[r2SCAN] HfTi2Ni2Pd2As4 in Pm: occupation n_4d per Pd atom = 9.2, normalized first moment of the occupied Pd 4d projected density of states about E_F = -3.77 eV, occupation n_4s per As atom = 1.6, normalized first moment of the occupied As 4s projected density of states about E_F = -12.29 eV, occupation n_4p per As atom = 3.8, normalized first moment of the occupied As 4p projected density of states about E_F = -4.41 eV
[r2SCAN+rVV10] La5GaBi2 in Pbam: occupation n_5d per La atom = 2.1, normalized first moment of the occupied La 5d projected density of states about E_F = -1.61 eV, occupation n_4f per La atom = 0.1, normalized first moment of the occupied La 4f projected density of states about E_F = -1.35 eV, occupation n_4s per Ga atom = 1.2, normalized first moment of the occupied Ga 4s projected density of states about E_F = -5.72 eV
[r2SCAN] Na2USiO6 in I41/acd: occupation n_6d per U atom = 1.8, occupied U 6d band center relative to the valence band maximum = -3.47 eV, occupation n_5f per U atom = 2.5, occupied U 5f band center relative to the valence band maximum = -1.96 eV, occupation n_3p per Si atom = 0.9, occupied Si 3p band center relative to the valence band maximum = -3.82 eV
[r2SCAN] RuRh4Pd in P4/mmm: occupation n_4d per Ru atom = 7.1, normalized first moment of the occupied Ru 4d projected density of states about E_F = -3.14 eV, occupation n_4d per Rh atom = 8.1, normalized first moment of the occupied Rh 4d projected density of states about E_F = -3.03 eV, occupation n_4d per Pd atom = 9.2, normalized first moment of the occupied Pd 4d projected density of states about E_F = -3.23 eV
[r2SCAN] Fe4Ir5Zn in P4/mmm: occupation n_3d per Fe atom = 6.4, normalized first moment of the occupied Fe 3d projected density of states about E_F = -3.91 eV, occupation n_5d per Ir atom = 8.2, normalized first moment of the occupied Ir 5d projected density of states about E_F = -3.27 eV, occupation n_3d per Zn atom = 10, normalized first moment of the occupied Zn 3d projected density of states about E_F = -7.14 eV
[r2SCAN] NiCu in Pmmn: occupation n_3d per Ni atom = 8.9, normalized first moment of the occupied Ni 3d projected density of states about E_F = -1.84 eV, occupation n_3d per Cu atom = 9.8, normalized first moment of the occupied Cu 3d projected density of states about E_F = -2.99 eV
[r2SCAN] CsCu3MnSe4 in P21/m: occupation n_5p per Cs atom = 6.0, normalized first moment of the occupied Cs 5p projected density of states about E_F = -8.35 eV, occupation n_3d per Cu atom = 9.7, normalized first moment of the occupied Cu 3d projected density of states about E_F = -2.43 eV, occupation n_3d per Mn atom = 5.4, normalized first moment of the occupied Mn 3d projected density of states about E_F = -2.84 eV
[r2SCAN] Ga13Sn3 in Amm2: occupation n_5p per Sn atom = 2.2, normalized first moment of the occupied Sn 5p projected density of states about E_F = -3.29 eV